Simulation summary

Q: What does transition-state theory on optB88-vdW//r2SCAN+rVV10 give for HfCl4 adsorbed on a full inhibitor layer of ethanethiol (bound by EtSH → C2H5S* + ½ H2; 6.3 per nm²) on pristine Ru(0001) (in-plane cell area 1.57 nm², pressure of the gas 10 Pa) (remark: not checked against measurements; with estimated vibrations)?
A: The log10 of the equilibrium fractional coverage of the molecular (non-dissociated) precursor state at 250 °C, ignoring its reactions is -9.3.

Task: estimate the r2SCAN on r2SCAN+rVV10 geometries result for intact adsorbed thiophene on TiN(100) (clean surface) (θ = 0.86 nm⁻²).
Answer: work function of the adsorbate-covered surface 3.22 eV

Q: What does rev-vdW-DF2//r2SCAN+rVV10 give for the reaction [C6H5N]H* + Mo(NMe2)4 → [C6H5N]Mo(NMe2)3* + HNMe2 (Mo(NMe2)4 = tetrakis(dimethylamido)molybdenum) at a full inhibitor layer of aniline (bound by aniline + OH* → C6H6N* + H2O; 4.5 per nm²), less one molecule per cell, on amorphous Al2O3 with 7.2 OH per 100 Å² of surface (1.11 nm² supercell) (remark: not checked against measurements; one patch of a glass that a learned potential made; the separated products may be too high; the slab has a lower form)?
A: The reaction energy including product desorption, relative to the separated reactants is 1.32 eV.

Task: estimate the r2SCAN ΔSCF on r2SCAN+rVV10 geometries result for a C atom (in C2F3O2; bonded to 2 O and C) of the adsorbed product of the step OH* + CF3COOH → O2CCF3* + H2O on a-SiO2 functionalized with OH at 4.1 groups/nm² (θ = 0.69 nm⁻²) (remark: not checked against measurements; one small patch, and a learned potential made the glass; the surface is metastable, as it has a lower form; the product may have lower forms; less sure, as electrons probably drifted into a level that the hole pulls down).
Answer: C 1s core-level shift (CLS) from the line of C with bonds to 2 O and to C in gas-phase CF3COOH -0.56 eV and core-hole screening contribution to the C 1s binding energy shift with respect to C bound to 2 O and another C in gaseous CF3COOH -1.17 eV

Task: estimate the r2SCAN+rVV10//rev-vdW-DF2 result for the orthorhombic Rh2Si(1 0 1) surface [#62] (outer planes as cut: Rh/Si/Rh/Rh at depths of 0.0/0.4/0.6/0.8 Å, axes: 5.5 × 3.9 × 7.4 Å) (remark: not checked against measurements).
Answer: work function φ 4.80 eV

Q: What does r2SCAN+rVV10 give for In-substituted perovskite SrTiO3 (1 In_Ti + 1 H_i per 4 f.u.) (energetically preferred among sampled configurations, mechanically free, P1 structure) (remark: not checked against measurements)?
A: The Ti effective coordination number is 5.5, the maximum Ti displacement from the ideal position is 0.22 Å, the average bond length d_av of In is 2.148 Å, the minimum bond length around In is 2.126 Å, the In effective coordination number is 6 and the maximum In displacement from the ideal position is 0.06 Å.

Q: What does DFT-HSE06 give for Fe_Zr in m-ZrO2 (charge -1, spin 5/2, about C1 symmetry, nucleus: O with 1 Fe at 1.97 Å and 2 Zr at 2.07 to 2.14 Å, 1.97 Å from the atom with the most spin)?
A: The smallest-magnitude principal value of the ¹⁷O hyperfine tensor is -9.60 MHz, the principal component of A(¹⁷O) with the second-largest magnitude is -12.1 MHz, the principal component of A(¹⁷O) with the largest absolute value is -18.1 MHz and the core-polarization contribution to the ¹⁷O isotropic hyperfine coupling constant is 3.70 MHz.

Task: estimate the r2SCAN + T-matrix result for N_i in zinc-blende GaAs (defect charge of -1) (remark: not checked against measurements; the defect's scattering is probably a little low; a weak resonance can come from the cell's size; rough, as an atom is too loosely held to be harmonic).
Answer: ν_res for phonon scattering 1.3 THz

Q: What does LAK on r2SCAN+rVV10 geometries give for Nb-doped 2H-MoSe2 (P63/mmc, 12.5% of Mo sites substituted, 2.0×10²¹ cm⁻³) (non-SOC calculation, bulk layered phase, ordered array of charge-neutral dopants, undoped lattice constants from r2SCAN+rVV10) (remark: not checked against measurements)?
A: The total magnetic moment per dopant is 0.34 Bohr magnetons, the Nb magnetic moment is 0.04 Bohr magnetons and the magnetic moment on the atoms neighboring Nb is 0.00 Bohr magnetons.

Task: estimate the B2GP-PLYP-D3(BJ)//ωB97X-D3(BJ) result for the gas-phase reaction e + AlCl3(CO) → CO⁺ + AlCl3 + 2e (remark: not checked against measurements).
Answer: thermochemical threshold at 0 K 14.54 eV

Task: estimate the PBEsol ΔSCF on r2SCAN+rVV10 geometries result for a surface Si atom (bonded to 3 Si, and to N of the adsorbate; 0.2 Å below the adsorbate-free surface's top heavy atom) beside the adsorbed product of the step SiMe3(NMe2) → SiMe3* + NMe2* on bare Si(100), with buckled dimers (p(2×2)) (coverage 0.85 per nm²) (remark: its lab check passed, but had no case like this; the product may have lower forms).
Answer: Si 2p3/2 BE (vs. E_vac of the adsorbate-free surface, one-point calibration to experiment) 104.73 eV and Si 2p3/2 BE shift from the substrate signal 0.39 eV

Task: estimate the RPBE//rev-vdW-DF2 result for SiH2Cl2 on Ni-terminated δ-Ni2Si(100), axes b < a < c (remark: the same calculation in rev-vdW-DF2 missed its lab check).
Answer: E_ads (negative if bound) -1.02 eV and ΔE_f (vs. HCl(g), SiH4(g), H2(g)) -2.44 eV

Task: estimate the ωB97X-D3(BJ) result for the C6H5NH2···cyclo[OSiH2OSiH2] reactant complex leading to C6H5NHSiH2OSiH2OH in the gas phase (singlet; second reactant: a molecular model of a siloxane ring of two Si; surface modeled: silica).
Answer: Si–N distance (bond formed in the reaction) 2.21 Å and Mayer bond order of the new Si–N bond made by the reaction 0.40

Q: What does r2SCAN+rVV10 give for a slab model of the orthorhombic Pca21 Hf0.5Zr0.5O2 (011) surface (free-standing, 8 cation layers) (polarization along c, Hf and Zr on alternating planes, (1×2) surface cell of 75 Å² with 3 OH⁻ bound to the positive side and 3 H⁺ to the negative side) (remark: not checked against measurements; it may have no barrier to the lower form; sensitive to the arrangement of H; only metastable; the k-mesh can miss a band edge)?
A: The E_vac − E_CBM(bulk) at the positive polar face is 2.26 eV and the EA (bulk band edge, negative polar face) is 2.18 eV.

Task: estimate the transition-state theory on optB88-vdW//r2SCAN+rVV10 result for the reaction O-[C3H9Si]* + Ru(EtCp)2 → O-Ru(EtCp)* + [C3H9Si]EtCp (Ru(EtCp)2 = bis(ethylcyclopentadienyl)ruthenium) at a full inhibitor layer of (dimethylamino)trimethylsilane (bound by SiMe3(NMe2) + H* → SiC3H9* + C2H7N; 2.8 per nm²), less one molecule per cell, on Cu2O(100) with a bridging OH density of 5.6 nm⁻², as a model of the native oxide on Cu (in-plane cell area 1.43 nm², pressure of the gas 10 Pa) (remark: not checked against measurements; from a constrained structure, not a true saddle; the final products' energy is unknown; with estimated vibrations).
Answer: lg(r_net / s⁻¹) per site, competing pathways excluded, T = 150 °C -50.8, lg(r_net / s⁻¹) per site, competing pathways excluded, T = 250 °C -41.3 and lg(r_net / s⁻¹) per site, competing pathways excluded, T = 350 °C -34.9

Q: What does HSE06 ΔSCF give for an O atom (bonded to 2 Si at 1.61 to 1.65 Å with an angle of 148°; 2.2 Å from the defect's centre; 1.1 Å into the amorphous SiO2 from the Si0.75Ge0.25/SiO2 interface at the channel's upper face) at an O vacancy (charge 0; at the Si0.75Ge0.25/SiO2 interface at the channel's upper face) in a stack of HfO2/SiO2 dielectric stack on the (001) surface of Si0.75Ge0.25 constrained in plane to the Si lattice constant (remark: atoms' shifts narrowly missed their lab check; one small model of the interface; the alloy is an ordered stand-in)?
A: The E_B(O 1s) − mean E_B(O 1s, interior of defect-free a-SiO2 on the upper channel face) is -0.60 eV.